BeSeTeZn [Pmm2], (010) in-plane biaxial strain of -3% | r²SCAN | longest center-to-vertex distance in the Te coordination polyhedron 2.555 Å | strain perpendicular to the (010) plane 2.033 %
Mo₃Se₄Te₄V [Pm], -4.5% strain applied along the [010] axis | r2SCAN+rVV10 | longest center-to-vertex distance in the Te coordination polyhedron 2.742 Å | average Poisson strain 1.151 %
Ca₄SeSr₂Te₅ [C2/m], -2% strain applied along the [010] axis | HSE06 | longest center-to-vertex distance in the Te coordination polyhedron 3.308 Å | average Poisson strain 0.527 %
HgS₂Te₃Zn₄ [Cm], (001) in-plane biaxial strain of -0.75% | HSE06 | longest center-to-vertex distance in the Te coordination polyhedron 2.807 Å | strain perpendicular to the (001) plane 0.727 %
Bi₂O₆Te [Cmce], +2% strain applied along the [010] axis | r²SCAN | longest center-to-vertex distance in the Te coordination polyhedron 1.956 Å | average Poisson strain -0.404 %
PbSeSnTe [Pmm2], -1% strain applied along the [100] axis | HSE06 | longest center-to-vertex distance in the Te coordination polyhedron 3.300 Å | average Poisson strain 0.366 %
Mg₆Pb₂SSe₄Te₃ [Fmm2], (001) in-plane biaxial strain of -3% | HSE06 | longest center-to-vertex distance in the Te coordination polyhedron 3.051 Å | strain perpendicular to the (001) plane 3.825 %
SeSnTe [C2/m], (100) in-plane biaxial strain of -0.5% | PBEsol | longest center-to-vertex distance in the Te coordination polyhedron 3.262 Å | strain perpendicular to the (100) plane 0.908 %
Hf₃Se₄Te₂ [C2/m], under an applied pressure of 1 GPa | r2SCAN+D3(BJ) | longest center-to-vertex distance in the Te coordination polyhedron 2.868 Å | dilatation ΔV/V -3.346 %
MnP-type ZrTe [Pnma], at 2 GPa | r²SCAN | longest center-to-vertex distance in the Te coordination polyhedron 3.063 Å | dilatation ΔV/V -2.089 %
C₁₀H₁₀O₄Te₂ [P1̄] | HSE06+D3 | longest center-to-vertex distance in the Te coordination polyhedron 2.141 Å
Bi₃GaS₃Te₃ [Pm], (001) in-plane biaxial strain of +2.4% | r2SCAN+rVV10 | longest center-to-vertex distance in the Te coordination polyhedron 3.071 Å | strain perpendicular to the (001) plane -2.866 %
Cu₂SnTe₃ [Cc], -3% strain applied along the [001] axis | r²SCAN | longest center-to-vertex distance in the Te coordination polyhedron 2.863 Å | average Poisson strain 0.930 %
Hg₂S₆SeTeZn₆ [Imm2], (001) in-plane biaxial strain of +1.6% | HSE06 | longest center-to-vertex distance in the Te coordination polyhedron 2.611 Å | strain perpendicular to the (001) plane -1.995 %
Zn3Hg2S4Te [Imm2], +0.8% biaxial strain in the (001) plane | r²SCAN | longest center-to-vertex distance in the Te coordination polyhedron 2.786 Å | strain perpendicular to the (001) plane -1.079 %
BTe [Fmm2] | r2SCAN+rVV10 | longest center-to-vertex distance in the Te coordination polyhedron 2.303 Å
MoTe₆V₂ [C2/m], +0.75% strain applied along the [100] axis | r2SCAN+D3(BJ) | longest center-to-vertex distance in the Te coordination polyhedron 2.825 Å
MoSeTe [Cm], (100) in-plane biaxial strain of -1.5% | r2SCAN+rVV10 | longest center-to-vertex distance in the Te coordination polyhedron 2.713 Å | strain perpendicular to the (100) plane 0.801 %
Ag₂GeTe₃ [Cmc2₁], (100) in-plane biaxial strain of -1.5% | HSE06 | longest center-to-vertex distance in the Te coordination polyhedron 2.809 Å | strain perpendicular to the (100) plane 1.508 %
GePb₂SSn₂Te₄ [Imm2], (001) in-plane biaxial strain of -0.5% | r²SCAN | longest center-to-vertex distance in the Te coordination polyhedron 3.474 Å | strain perpendicular to the (001) plane 0.035 %
GaIn₂Se₂Te [Cm], -2% strain applied along the [100] axis | HSE06+D3 | longest center-to-vertex distance in the Te coordination polyhedron 2.795 Å
AgMnTe₂Tl [F222], under an applied pressure of 0.5 GPa | HSE06 | longest center-to-vertex distance in the Te coordination polyhedron 2.822 Å | dilatation ΔV/V -1.811 %
Fe₂PdPtTe₈ [C2/m], +2% (001) biaxial strain, out-of-plane dimension fixed | PBEsol | longest center-to-vertex distance in the Te coordination polyhedron 2.747 Å
Rb₂S₄SeTe [P1], -2.4% strain applied along the [001] axis | HSE06 | longest center-to-vertex distance in the Te coordination polyhedron 2.873 Å | average Poisson strain 0.987 %